[r²SCAN] 4H-silicon carbide, Au interstitial defect (Au_i): Bader charge on Au for defect charge state q = +1 = -0.34 e, Bader charge on Au for defect charge state q = 0 = -0.53 e, Bader charge on Au for defect charge state q = -1 = -0.21 e
[r²SCAN+rVV10] ZB indium phosphide, substitutional Au on the In site (AuIn): Bader charge on Au for defect charge state q = 0 = -0.12 e, Bader charge on Au for defect charge state q = -1 = -0.17 e, Bader charge on Au for defect charge state q = -2 = -0.22 e
[r²SCAN] zinc-blende ZnSe (F-43m, no. 216), substitutional Au on the Zn site (AuZn): Bader charge on Au for defect charge state q = -1 = -0.02 e